Computed values

tetragonal CoPdScSn [P4/nmm] | PBEsol | volume: 15.7 Å³ per atom
cubic Ga2S4Zn [Fd-3m] | HSE06 | calculated band gap: 2.28 eV